First-principles data

orthorhombic Mg8AuAl2 (Immm) | HSE06 hybrid DFT | density of states within about 0.4 eV of the Fermi level: 0.300 states/eV per atom
tetragonal YNi2Al2 (I4/mmm), Al(Ni)[0] center (4-fold site), periodic cell with 30 atoms | DFT (PBEsol) | density of states within about 0.4 eV of the Fermi level: 0.683 states/eV per atom
Ir2Si (Pnma), Sb substituting for Si, 1 in 8 | r2SCAN meta-GGA | density of states within about 0.4 eV of the Fermi level: 0.483 states/eV per atom
rhombohedral Pd3NiSe6 (R3), S(Se) center (site 1 of 2), 1 out of 24 | DFT (PBEsol) (remark: doubtful) | density of states within about 0.4 eV of the Fermi level: 0.495 states/eV per atom
trigonal In2PAs (P3m1) | HSE06 hybrid DFT | density of states within about 0.4 eV of the Fermi level: 0.274 states/eV per atom
monoclinic ZrTi2NiSi4 (Pm) | DFT (PBEsol) | density of states within about 0.4 eV of the Fermi level: 0.586 states/eV per atom | shear modulus (Hill average): 62.34 GPa | Young's modulus (Hill average): 164.8 GPa | Poisson's ratio (Hill average): 0.322
trigonal HfNb3V2N6 (P3m1) | r2SCAN meta-GGA | density of states within about 0.4 eV of the Fermi level: 0.308 states/eV per atom
rhombohedral Sr2MgRhO6 (R-3), S(O) center, 1 out of 18 | r2SCAN meta-GGA (remark: not the ground state) | density of states within about 0.4 eV of the Fermi level: 0.251 states/eV per atom | spin polarisation near the Fermi level: -53.90 % | net spin moment of the cell: 9 μB | largest spin moment on one atom: 1.303 μB
Ti3TaGe2Si6 (C222), neutral Ge vacancy, 24-atom cell | HSE12s | density of states within about 0.4 eV of the Fermi level: 0.330 states/eV per atom
tetragonal NbRuNiAl (I-4m2), Ru(Nb)[0] center, periodic cell with 32 atoms | HSE06 hybrid DFT | density of states within about 0.4 eV of the Fermi level: 0.296 states/eV per atom
tetragonal HfZr3VN5 (I4mm) | DFT (PBEsol) (remark: not the ground state) | density of states within about 0.4 eV of the Fermi level: 0.449 states/eV per atom | spin polarisation near the Fermi level: 17.79 % | largest spin moment on one atom: 1.003 μB
tetragonal YRh4Si2 (P42/mnm), Al(Si) center, 1 out of 8 | HISS | density of states within about 0.4 eV of the Fermi level: 0.399 states/eV per atom